Computed values

| formula | space group | case | method | remark | electronic density of states near the Fermi level (within about 0.4 eV) [states/eV per atom] |
|---|---|---|---|---|---|
| TaWIr6 | P4/mmm | neutral Ta-on-Ir antisite (site 1 of 2), 32-atom cell | PBEsol | - | 0.470 |
| La5Ag2Zn | I4/mcm | neutral La-on-Ag antisite, 32-atom cell | r²SCAN | - | 1.066 |
| WMo2CrN4 | P3m1 | Ti substituting for Cr (site 2 of 2), 16.7% Ti | PBEsol | - | 0.469 |
| Ta$_3$Ti$_3$Ge$_4$ | No. 5 | arsenic at the germanium position (As$_\text{Ge}$) (site 2 of 3), 1-in-12 replacement | r²SCAN+SOC | - | 0.349 |
| GaMo$_2$TiC$_2$ | No. 194 | - | HISS | - | 0.329 |
| Zn$_5$Pd$_6$Mg | No. 65 | - | PBEsol | - | 0.242 |
| Mg3Ga | R-3m | - | MS0 | - | 0.367 |
| Co$_2$ZrBSi | No. 107 | carbon at the boron position (C$_\text{B}$), 1-in-5 replacement | r²SCAN | doubtful: the average over energy may be far from the value at the Fermi level itself, and can even change the other way | 0.467 |